Computed values

Q: What does WC give for NaSrBi in F-43m?
A: The calculated minimum vertical band gap is 0.951 eV.

Task: estimate the evGW0@r2SCAN result for Cd3ZnS2Te2 in Pmm2.
Answer: calculated minimum vertical band gap 1.582 eV

Task: estimate the LDA result for SnSiO4 in Cmmm.
Answer: calculated minimum vertical band gap 2.420 eV

As measured, GaP0.5As0.5 (alloy, F-43m) has a smallest direct gap of 2.04 eV (polycrystal, 1e+17 carriers per cm³, 300 K, electroreflectance).
Task: estimate the r2SCAN result for Ga<sub>2</sub>PAs in P3m1 (under +3.38% shear between [11-20] and [1-100]).
Answer: calculated minimum vertical band gap 1.062 eV

Task: estimate the DD-PBE0 result for GaAsO<sub>3</sub> in R3m.
Answer: calculated minimum vertical band gap 5.898 eV

Task: estimate the HISS result for CdHg<sub>3</sub>STe<sub>3</sub> in Amm2 (under biaxial strain of -0.8% in the (001) plane).
Answer: calculated minimum vertical band gap 0.478 eV

In the lab, unstrained Ga2O3 (β, monoclinic, C2/m) shows a smallest direct gap of 4.76 eV.
Q: What does r2SCAN give for β-Ga<sub>2</sub>O<sub>3</sub> (under biaxial strain of -4.5% in the (001) plane)?
A: The calculated minimum vertical band gap is 3.335 eV.

Experimentally, unstrained MgSe (zinc blende, F-43m) has a band gap of 4.05 eV (300 K).
Q: What does HSE12 give for NiAs-type MgSe in P6<sub>3</sub>/mmc (under biaxial strain of +2% in the (0001) plane)?
A: The calculated minimum vertical band gap is 3.374 eV.

Task: estimate the HSE06 result for SrLa<sub>2</sub>O<sub>4</sub> in Fd-3m.
Answer: calculated minimum vertical band gap 5.143 eV

Q: What does r2SCAN give for Ge7Si3 in R3m (+2.4% biaxial strain in the (11-20) plane, other dimensions held)?
A: The calculated minimum vertical band gap is 0.575 eV.

Q: What does HSE06 give for CuGaSnSe<sub>4</sub> in I-4 (constrained to the CuAlSnSe<sub>4</sub> lattice)?
A: The calculated minimum vertical band gap is 1.585 eV.

Task: estimate the PBEsol0 result for Cu<sub>2</sub>O<sub>3</sub> in Fdd2 (constrained to the Ag<sub>2</sub>O<sub>3</sub> lattice).
Answer: calculated minimum vertical band gap 1.985 eV